Computed values

titanium disilicide [Cmcm], niobium impurity atoms dissolved, chemical potentials bounded by the elemental phases or spontaneous vacancy formation, competing compounds not considered by optB86b-vdW on r2SCAN geometries (remark: the same calculation in r2SCAN missed its lab check; this route is in doubt) -> Q (V_Ti mechanism, equilibrium, Ti-rich, from the most stable site) 8.24 eV, activation energy for Ti-vacancy-mediated diffusion at equilibrium under Si-rich conditions, referenced to the most stable site 6.28 eV
Cl-modified TiN(100) (N → 3 Cl, 1.4 per nm²), initially bare, recoil ejection of TiCl from the surface, outward-normal kick to the whole TiCl group incl. shared ligands, 4 Ti-N and 3 Cl-Ti bonds to the surface, Ti 2.53 Å below the highest atom, 0.71 nm² cell, 0 K, one trajectory, 9.946 eV recoil, departing fragment = kicked atoms plus ligands that stayed on them, minus any that broke away by r2SCAN molecular dynamics -> sphere-projected magnetic moment of the leaving fragment at 100.04 fs 1.38 μ_B, sphere-projected magnetic moment of the leaving fragment at 118.9 fs 1.37 μ_B, sphere-projected magnetic moment of the leaving fragment at 135.15 fs 1.55 μ_B, sphere-projected magnetic moment of the leaving fragment at 154.79 fs 1.64 μ_B, sphere-projected magnetic moment of the leaving fragment at 180.05 fs 1.64 μ_B
a-In–Ga–Zn–O with cation ratio In:Ga:Zn = 1:4:1, Ga atom (bonded to 5 O; 3.41 Å from the defect) at interstitial H (charge -1; as H on metal; nearest metals Zn at 1.6 Å, Ga at 1.8 Å, Ga at 2.4 Å, Ga at 2.8 Å and Ga at 2.9 Å) by HSE06 on r2SCAN geometries (remark: such values missed their lab check; a learned potential made the glass; usually not the lowest form at this charge; includes a lasting rearrangement of the glass; the sign means little, as η is near 1) -> gallium-71 quadrupolar coupling C_Q 10.4 MHz
a-In–Ga–Zn–O with cation ratio In:Ga:Zn = 2:3:1, In atom (with a share of the trapped electrons; neighbours O at 2.15, 2.23, 2.23 and 2.38 Å; nearest metal Ga at 2.70 Å; 1.59 Å from the defect) at an O vacancy with one H 2.5 Å away (charge -1; as H on metal; the missing O was bonded to 2 In, 1 Ga and 1 Zn; the metals nearest to the vacant site are In at 1.6 Å, Ga at 1.7 Å, Zn at 2.3 Å, In at 2.6 Å and In at 3.5 Å) by HSE06 ΔSCF on r2SCAN geometries (remark: not checked against measurements; a learned potential made the glass; metals trap two of the electrons, and in HSE06 such forms are almost never as stable as charge +1; without the cell's charged background, about 0.2 eV higher per unit of positive charge) -> In 3d BE shift vs. mean In BE of the defect-free film -0.11 eV